Computed values

r2SCAN meta-GGA run on Ir5W4Mg (space group P4/mmm), manganese substitutional on tungsten (site 1 of 2), 1 in 16 finished: density of electronic states g(E) within roughly 0.4 eV on either side of the Fermi level = 0.551 states/eV per atom, spin polarization near E_F = -0.61 %, largest atomic spin magnetic moment = 3.075 Bohr magnetons
DFT (PBEsol) run on SnTi3N (space group Cmcm), neutral vacancy on the titanium sublattice (15-fold site), 30-atom cell finished: density of electronic states g(E) within roughly 0.4 eV on either side of the Fermi level = 0.613 states/eV per atom
HSE06 hybrid DFT run on Cu3Au8 (space group C2/m) finished: density of electronic states g(E) within roughly 0.4 eV on either side of the Fermi level = 0.239 states/eV per atom
HSE06 hybrid DFT run on Al3RhCa2 (space group R-3m), tantalum substitutional on calcium, 1 in 8 finished: density of electronic states g(E) within roughly 0.4 eV on either side of the Fermi level = 0.423 states/eV per atom
r²SCAN+D3(BJ) run on SnIn2Mg9 (space group P4/mmm), neutral interstitial nitrogen, 24-atom cell finished: density of electronic states g(E) within roughly 0.4 eV on either side of the Fermi level = 0.367 states/eV per atom
HSE06 hybrid DFT run on Ge2SbSe3 (space group P-1) finished: density of electronic states g(E) within roughly 0.4 eV on either side of the Fermi level = 0.176 states/eV per atom
DFT (PBEsol) run on Al (space group I4/mmm), Au substituting for Al, 1 in 36 finished: density of electronic states g(E) within roughly 0.4 eV on either side of the Fermi level = 0.391 states/eV per atom
r²SCAN+SOC run on Al3Rh2Nb (space group P4/mmm), tin substitutional on aluminum (8-fold site), 1 in 12 finished: density of electronic states g(E) within roughly 0.4 eV on either side of the Fermi level = 0.426 states/eV per atom